Computed values

According to DFT-PBEsol, neutral Va_Pd (next to 4 Co, 4 Fe and 4 Pd) in Fe2Co3Pd3 (P-4m2) (32-atom supercell) has a DOS within ~0.4 eV of EF of 0.892 states/eV per atom, a DOS spin polarization near EF of -58.04 %, a total spin moment per cell of 46.84 μB and a largest local magnetic moment (spin contribution) of 3.064 μB.

According to DFT-PBEsol, the (001) surface of CaPd4P2 (P42/mnm) (9.2 Å film) has a calculated band gap Eg of 0.00 eV.

At the DFT-PBEsol level, neutral Cl_Os in a sheet of OsO2Cl2 (20-atom supercell) shows a vacuum work function of 6.90 eV.

According to BLYP, a (001) slab of Mo2IrNiGe2 (P-4m2) (film 18.9 angstroms in thickness) has a net magnetization of 0.10 Bohr magnetons per atom.

According to DFT (r2SCAN), SrRh2Al2 (P4/nmm) has a volume per atom of 19.0 Å3/atom.

At the DFT (r2SCAN) level, a (100) slab of CaAg2GaS4 (I-42m) (film 6.8 angstroms in thickness) shows a DOS within ~0.2 eV of EF of 0.549 states/eV per atom.

According to WC, ZrTi2TaGe2 (P4mm) has a DOS within ~0.4 eV of EF of 0.710 states/eV per atom.

According to hybrid DFT (HSE06), Sc substituting for Y in YZnIn2 (P4/mmm) (1 in 8) has a DOS within ~0.4 eV of EF of 0.298 states/eV per atom.

According to hybrid DFT (HSE06), IrPdNi4Ge4Si2 (I4mm) has an aggregate shear-wave velocity VS of 2.168 km s⁻¹ and a Debye temperature derived from elastic moduli of 304.5 K.

According to DFT (LDA), Ga_Al in FeSi-type PdAl (1 of 16 replaced) has a DOS within ~0.4 eV of EF of 0.275 states/eV per atom.

At the r2SCAN+SOC level, a (100) slab of ZrAsS (Immm) (film 5.4 angstroms in thickness) (remark: doubtful) shows a DOS within ~0.2 eV of EF of 0.349 states/eV per atom.

According to DFT (r2SCAN), a neutral H vacancy (10-fold site) in La2PoH4 (R-3m) (49-atom cell) has an average outward displacement of the defect's nearest neighbors of -0.009 angstrom and a displacement d_max of the most displaced host atom of 0.077 angstrom.

At the DFT-PBEsol level, a (001) slab of Nb4Ru (C2/m) (film 8.5 angstroms in thickness) shows an E_surf of 2.75 J/m2.

According to r2SCAN+rVV10, a neutral Pd-on-Pt antisite in FePtPdCu (I-4m2) (32-atom cell) has a DOS within ~0.4 eV of EF of 0.400 states/eV per atom, a DOS spin polarization near EF of -40.15 %, a total spin moment per cell of 32.01 μB and a largest local magnetic moment (spin contribution) of 3.465 μB.

At the rev-vdW-DF2 level, neutral Cu_i in CdHgTe2 (P3_121) (36-atom cell, μi = μi(pure element)) (remark: doubtful: it includes the strain energy of another functional's geometry) shows an energy of formation of 0.91 eV.

According to DFT-PBEsol, CaScSb (I4/mmm) has a compression modulus of 53 GPa.